Calculated properties

- BaPd2S4 (P21/m, no. 11), (001) face: DFT (r2SCAN) (remark: perhaps lowered by a distortion) surface energy σ 0.33 J/m^2
- Mg3TcN4 (Pmn21), (010) surface: DFT (r2SCAN) surface energy σ 1.12 J/m^2
- ordered InAs0.5P0.5 (I-42d, no. 122), (110) face: r²SCAN+rVV10 surface energy σ 0.76 J/m^2
- tetragonal CaTiO3 (I4/mcm, no. 140), (100) face: DFT (r2SCAN) surface energy σ 1.16 J/m^2
- defect chalcopyrite CdAl2Te4 (I-4), (102) surface: r²SCAN+rVV10 surface energy σ 0.55 J/m^2
- Ca4Al2Si2O11 (Cc, no. 9), (010) face: DFT (r2SCAN) surface energy σ 1.43 J/m^2
- BeP2 (C2/c, no. 15), (11-1) face: r²SCAN+rVV10 surface energy σ 1.06 J/m^2
- Ac6IrO12 (R-3), (21-31) surface: DFT (r2SCAN) surface energy σ 0.72 J/m^2
- Ca2Si5N8 (Cc, no. 9), (110) face: r²SCAN+rVV10 surface energy σ 2.03 J/m^2
- CaPb2RuO6 (P21/c), (11-1) surface: DFT (r2SCAN) surface energy σ 0.66 J/m^2
- V3TcB4 (Pmm2, no. 25), (112) face: DFT (r2SCAN) surface energy σ 3.28 J/m^2
- kyawthuite (BiSbO4) (C2/c), (11-1) surface: r²SCAN+rVV10 surface energy σ 1.08 J/m^2
- La3Mg7Tl4 (C2/m), (201) surface: DFT (r2SCAN) surface energy σ 0.88 J/m^2
- BaV3O8 (P21/m, no. 11), (11-2) face: DFT (r2SCAN) (remark: perhaps lowered by a distortion) surface energy σ 0.64 J/m^2
- AgTe3 (Im-3m, no. 229), (100) face: DFT (r2SCAN) surface energy σ 0.20 J/m^2
- Fe7Co (R-3m, no. 166), (01-12) face: DFT (r2SCAN) surface energy σ 2.81 J/m^2